We ran vdW-DF2 on SnHgCuAgS4 (I-4) (ε_biax = +1% in the (100) plane) and found that its energy relative to the unstrained cell is 0.596 meV/atom and its mean in-plane stress, positive in tension is 0.399 GPa.

When Cd3HgSTe3 (P3m1) (-1.5% uniaxial strain along [11-20]) is calculated with r²SCAN+D4+SOC, the energy relative to the unstrained cell is 0.893 meV/atom and the uniaxial stress, positive in tension is -0.592 GPa.

We ran PET-OMAD-S (machine-learned potential) on monoclinic WP2 (+5.4% shear, axes [100] and [010]) and found that its energy relative to the unstrained cell is 13.74 meV/atom and its shear stress is 5.645 GPa.

When Cu2GeS2Te (Imm2) (under uniaxial strain of +1% in the [010] direction) is calculated with r²SCAN, the energy relative to the unstrained cell is 0.661 meV/atom and the uniaxial stress, positive in tension is 1.012 GPa.

We ran MEAM (force field) on Pd3Co (P4/mmm) (ε_biax = -1% in the (001) plane) and found that its energy relative to the unstrained cell is 2.329 meV/atom and its mean in-plane stress, positive in tension is -2.750 GPa.

When HfMg2O4 (C2/m) (ε_biax = -2.25% in the (100) plane) is calculated with GGA-PBEsol, the energy relative to the unstrained cell is 10.37 meV/atom and the mean in-plane stress, positive in tension is -5.808 GPa.

When ordered Ba0.25Sr0.5Ca0.25Te (P2/m) (ε_biax = +1% in the (100) plane) is calculated with GGA-PBEsol, the energy relative to the unstrained cell is 1.236 meV/atom and the mean in-plane stress, positive in tension is 0.539 GPa.

We ran GGA-PBEsol on rhombohedral GeTe (+0.75% shear, axes [0001] and [1-100]) and found that its energy relative to the unstrained cell is 0.184 meV/atom and its shear stress is 0.302 GPa.

We ran SOGGA on ordered Ta0.5Nb0.5As0.5P0.5 (Pc) (ε_biax = +0.5% in the (010) plane) and found that its energy relative to the unstrained cell is 1.043 meV/atom and its mean in-plane stress, positive in tension is 2.261 GPa.

When Cu8Ir (I4/mmm) (under uniaxial strain of -1.5% in the [110] direction) is calculated with PET-MAD-S 1.6 (machine-learned potential), the energy relative to the unstrained cell is 0.649 meV/atom and the uniaxial stress, positive in tension is -1.136 GPa.

We ran PET-OMAD-S+D3(BJ) (machine-learned potential) on 3R-WS2 (under uniaxial strain of +2.4% in the [1-100] direction) and found that its energy relative to the unstrained cell is 6.671 meV/atom and its uniaxial stress, positive in tension is 5.535 GPa.

When ordered Ga0.75Al0.25P0.25As0.75 (Pmm2) (under uniaxial strain of +1.5% in the [010] direction) is calculated with r²SCAN, the energy relative to the unstrained cell is 1.923 meV/atom and the uniaxial stress, positive in tension is 1.839 GPa.